SrCaCu2As2 (P-3m1) by r²SCAN → mean electron mass 0.87 m_e
Li5UO5 (C2/m) by r2SCAN+U → mean electron mass 4.80 m_e
Y2PaMoO8 (Cmmm) by r²SCAN → mean electron mass 16.00 m_e
ZnMnSe2 (P3m1) by r²SCAN → mean electron mass 0.21 m_e
Na3NiSc2O6 (C2/m) by r2SCAN+U → mean electron mass 22.00 m_e
AgMgVO4 (I-4) by r²SCAN → mean electron mass 2.80 m_e
Rb4YbI6 (R-3c) by r2SCAN+rVV10 → mean electron mass 0.33 m_e
Ba3PbTe4 (Pmmm) by r2SCAN+rVV10 → mean electron mass 0.22 m_e
Ba2FeTiO6 (Fm-3m) by r2SCAN+U → mean electron mass 2.00 m_e
BaY2Mo4O16 (C2/c) by r²SCAN → mean electron mass 15.00 m_e
WO(Se2O5)(SeO3) (Cc) by r2SCAN+rVV10 → mean electron mass 2.40 m_e
Ag5SbS4Cl2 (Amm2) by r²SCAN → mean electron mass 0.27 m_e
RbTl2Zn2F7 (I4/mmm) by r²SCAN → mean electron mass 0.77 m_e
Na2PSeS2 (C2/m) by r²SCAN → mean electron mass 0.66 m_e
minyulite (KAl2(PO4)2F·4H2O) by r2SCAN+rVV10 → mean electron mass 0.57 m_e
C10H14Cl4N4Zn (C2/c) by r2SCAN+rVV10 → mean electron mass 6.40 m_e
AgZn(SO4)2 (C2/m) by r²SCAN → mean electron mass 3.80 m_e
RbPu2Br7 (Cmmm) by r2SCAN+rVV10 → mean electron mass 6.10 m_e
Na3Ag2Br5 (I4/mmm) by r2SCAN+rVV10 → mean electron mass 0.30 m_e
Na5AcO4 (C2/m) by r²SCAN → mean electron mass 0.38 m_e
KAgS (Pnma) by r2SCAN+rVV10 → mean electron mass 0.86 m_e
Na6(SO4)2IF (Fm-3m) by r²SCAN → mean electron mass 0.49 m_e
Cs2MgCdBi2 (P-4m2) by r2SCAN+rVV10 → mean electron mass 0.15 m_e
monoclinic erbium nickelate by r2SCAN+U → mean electron mass 1.40 m_e